DFT-r2SCAN predicts that orthorhombic YTi₂Pt₂In₃ [Amm2, #38] has an Y 4d contribution to N(EF) in states per eV per Y atom of 0.29, a Ti 3d contribution to N(EF) in states per eV per Ti atom of 0.82, a Pt 5d contribution to N(EF) in states per eV per Pt atom of 0.18, an In 5s contribution to N(EF) in states per eV per In atom of 0.031 and an In 5p contribution to N(EF) in states per eV per In atom of 0.15.
DFT-r2SCAN predicts that VNiRuAl [F-43m] has a 450 nm reflectance of 53 %, a 550 nm reflectance of 49 %, a 633 nm reflectance of 52 % and a 650 nm reflectance of 53 %.